## Ti10Sn7 (P-31m)
r2SCAN meta-GGA results
largest atomic moment: 0.63 μB
magnetisation: 0.00 T
size of the spin polarisation at Fermi level: 0.0 %
lead of parallel spins over the best other order: -1 meV per magnetic atom

## NaMnZr2F11 (C2/m, No. 12)
r²SCAN+U results
remark: the magnetic order is undecided
largest atomic moment: 4.28 μB
magnetisation: 0.00 T
lead of parallel spins over the best other order: 0.0 meV per magnetic atom

## Li2MnF6 (R32, No. 155)
r2SCAN meta-GGA results
remark: the magnetic order is undecided
largest atomic moment: 2.42 μB
magnetisation: 0.04 T
lead of parallel spins over the best other order: 0.0 meV per magnetic atom

## Co3Pt4Cu (P4/mmm, No. 123)
r2SCAN meta-GGA results
largest atomic moment: 2.22 μB
magnetisation: 0.83 T
size of the spin polarisation at Fermi level: 53 %
lead of parallel spins over the best other order: 18 meV per magnetic atom

## Cs2AgBiF11 (P1, No. 1)
r²SCAN+rVV10 results
remark: the magnetic order is undecided
largest atomic moment: 0.48 μB
magnetisation: 0.04 T
lead of parallel spins over the best other order: 0.0 meV per magnetic atom

## UOs2Ga2 (Fddd, No. 70)
DFT (PBE) results
largest atomic moment: 0.94 μB
magnetisation: 0.00 T
size of the spin polarisation at Fermi level: 0.0 %
lead of parallel spins over the best other order: -11 meV per magnetic atom

## Rb3FeO4 (I-42m)
DFT (PBE) results
largest atomic moment: 1.94 μB
magnetisation: 0.00 T
lead of parallel spins over the best other order: -5 meV per magnetic atom

## KFeH3 (P63/mmc)
DFT (PBE) results
largest atomic moment: 1.57 μB
magnetisation: 0.32 T
size of the spin polarisation at Fermi level: 54 %
lead of parallel spins over the best other order: 2 meV per magnetic atom